DFT results

Formula; Symmetry; Method; Result
PdPb₂CsBr₈; P1̄, triclinic; r2SCAN+rVV10; "mean Bader basin volume (Cs) 37.9 Å³; mean Bader basin volume (Pb) 25.2 Å³; mean Bader basin volume (Pd) 15.5 Å³; mean Bader basin volume (Br) 34.8 Å³"
Ni₄Ca₂Ge₃Sb; P4̄m2, tetragonal; DFT (r2SCAN); "elastic constant (C11) 162 GPa; elastic constant (C12) 53.9 GPa; elastic constant (C13) 84.7 GPa; elastic constant (C33) 151 GPa; elastic constant (C44) 41.5 GPa; elastic constant (C66) 33.4 GPa"
RbMgHF2; P4/mmm; DFT (r2SCAN); volume 13.5 Å³ per atom
NiTeF₂; R3̄m, rhombohedral; r2SCAN+U+rVV10; "unscreened plasma energy of free electrons 6.51 eV; least unscreened plasma energy over polarisations 0.03 eV; lowest plasmon 4.77 eV; interband onset 2.07 eV; width of clear window above plasmon 0.45 eV; plasmonic quality −ε1/ε2 at 633 nm 6.7"